Computed values

At the r2SCAN+rVV10 on rescaled rev-vdW-DF2 geometries level, inward diffusion of P at the Si-terminated CoSi2(111) surface (2.0 P atoms/nm², from its most stable site up to 2.58 Å deep to that 2.58 to 5.16 Å deep) (remark: not checked against measurements; the thin clean slab is slightly more stable with its upper planes slid; metastable, as a structure with a displaced host atom lies over 1 eV lower; a whole plane shifted sideways, so it may depend on the slab's size; a lower minimum on the outer side makes the barrier from there higher; the saddle leads to a state with a displaced host atom; not the effective barrier, as the route passes a lower minimum that would trap the atom) shows an energy of the saddle point relative to the starting site, without zero-point energy of 0.67 eV.
According to BEEF-vdW on rescaled rev-vdW-DF2 geometries, outward diffusion of Cl at the Si-terminated NiSi2(111) surface (2.0 Cl atoms/nm², from its most stable site up to 2.58 Å deep to that on the surface) (remark: not checked against measurements; a host atom moved far off its site; metastable, as a structure with a displaced host atom lies over 1 eV lower; a lower route may have been missed; the saddle leads to a state with a displaced host atom; not the effective barrier, as the route passes a lower minimum that would trap the atom) has an energy of the saddle point relative to the starting site, without zero-point energy of 0.01 eV.
At the r2SCAN+rVV10 on rescaled rev-vdW-DF2 geometries level, out-diffusion of Cl at the δ-Ni2Si(100) surface terminated by Ni (axes b < a < c, 1.9 Cl atoms/nm², from its most stable site 2.15 to 4.3 Å deep to that on the surface) (remark: not checked against measurements; a whole plane shifted sideways, so it may depend on the slab's size; metastable, as a structure with a displaced host atom lies over 1 eV lower; the saddle leads to a state with a displaced host atom; not the effective barrier, as the route passes a lower minimum that would trap the atom) shows an energy of the saddle point relative to the starting site, without zero-point energy of 0.00 eV.
At the BEEF-vdW on rescaled rev-vdW-DF2 geometries level, O migration toward the Si-terminated (10-12) face of NbSi2 from below (4.9 O/nm² adlayer (5 per cell), initial state: weakest-bound atom at its most stable site up to 2.15 Å deep, final state: at its most stable surface site, others adsorbed throughout) (remark: not checked against measurements; a lower route may have been missed; the saddle leads to a state with another adatom moved; not the effective barrier, as the route passes a lower minimum that would trap the atom) shows an energy of the saddle point relative to the starting site, without zero-point energy of 0.29 eV.
According to RPBE on rescaled rev-vdW-DF2 geometries, F outdiffusion at Rh(211) (stepped surface) (1.4 F atoms/nm², from the lowest-energy site at a depth of 2.15–4.3 Å to the lowest-energy site within 2.15 Å below the surface) (remark: not checked against measurements; metastable, as a structure with a displaced host atom lies lower; the saddle leads to a state with a displaced host atom; not the effective barrier, as the route passes a lower minimum that would trap the atom) has an energy of the saddle point relative to the starting site, without zero-point energy of 0.12 eV.
According to rev-vdW-DF2, O ingress at the Si-terminated (112) face of WSi2 (tetragonal) (1.2 O/nm², most stable site at depth ≤ 2.15 Å → most stable site at 2.15–4.3 Å depth) (remark: not checked against measurements; a host atom moved far off its site; not the effective barrier, as the route passes a lower minimum that would trap the atom) has an energy of the saddle point relative to the starting site, without zero-point energy of 1.21 eV.
According to RPBE on rescaled rev-vdW-DF2 geometries, outdiffusion of atomic fluorine at the nickel/silicon-terminated NiSi(010) surface (cell axes with b < a < c, 1.7 F/nm², from the most stable site within the top 2.15 Å out to the most stable site on the surface) (remark: not checked against measurements; metastable, as a structure with a displaced host atom lies lower; the saddle leads to a state with a displaced host atom; not the effective barrier, as the route passes a lower minimum that would trap the atom) has an energy of the saddle point relative to the starting site, without zero-point energy of -0.01 eV.
At the rev-vdW-DF2 level, outward diffusion of N at the Si-terminated C54-TiSi2(111) surface (axes a < b < c, 1.5 N atoms/nm², from its most stable site 2.15 to 4.3 Å deep to that up to 2.15 Å deep) (remark: not checked against measurements; the clean surface is partly reconstructed; not the effective barrier, as the route passes a lower minimum that would trap the atom) shows an energy of the saddle point relative to the starting site, without zero-point energy of 0.43 eV.
According to BEEF-vdW on rescaled rev-vdW-DF2 geometries, outward diffusion of fluorine at the Al-terminated γ-TiAl(110) surface (indices of the four-atom cell, the most weakly bound atom of an adsorbed layer of 4.4 F atoms/nm² (3 per cell), with the others left on the surface, from its most stable site 2.15 to 5 Å deep to that up to 2.15 Å deep) (remark: not checked against measurements; not the effective barrier, as the route passes a lower minimum that would trap the atom) has an energy of the saddle point relative to the starting site, without zero-point energy of 0.39 eV.
At the rev-vdW-DF2 level, S ingress at the Si-terminated (112) face of MoSi2 (tetragonal) (1.2 S/nm², most stable site at depth ≤ 2.15 Å → most stable site at 2.15–4.3 Å depth) (remark: not checked against measurements; metastable, as a structure with a displaced host atom lies over 1 eV lower; the saddle leads to a state with a displaced host atom; not the effective barrier, as the route passes a lower minimum that would trap the atom) shows an energy of the saddle point relative to the starting site, without zero-point energy of 2.39 eV.
According to RPBE on rescaled rev-vdW-DF2 geometries, inward diffusion of F at the Pd(111) surface (the most weakly bound atom of an adsorbed layer of 10.1 F atoms/nm² (6 per cell), with the others left on the surface, from its most stable site on the surface to that up to 2.15 Å deep) (remark: not checked against measurements; metastable, as a structure with a displaced host atom lies lower; the saddle leads to a state with a displaced host atom; not the effective barrier, as the route passes a lower minimum that would trap the atom) has an energy of the saddle point relative to the starting site, without zero-point energy of 0.46 eV.
At the rev-vdW-DF2 level, S outdiffusion at Ir(211) (stepped surface) (1.4 S atoms/nm², from the lowest-energy site at a depth of 2.15–4.3 Å to the lowest-energy site within 2.15 Å below the surface) (remark: not checked against measurements; metastable, as a structure with a displaced host atom lies over 1 eV lower; the saddle leads to a state with a displaced host atom; not the effective barrier, as the route passes a lower minimum that would trap the atom) shows an energy of the saddle point relative to the starting site, without zero-point energy of 0.16 eV.
At the r2SCAN+rVV10 on rescaled rev-vdW-DF2 geometries level, F diffusion into the Sc-terminated ScSi(010) surface (axes c < a < b, the most weakly bound atom of an adsorbed layer of 5.2 F atoms/nm² (3 per cell), with the others left on the surface, from its most stable site up to 2.15 Å deep to that 2.15 to 4.3 Å deep) (remark: not checked against measurements; not the effective barrier, as the route passes a lower minimum that would trap the atom) shows an energy of the saddle point relative to the starting site, without zero-point energy of 0.27 eV.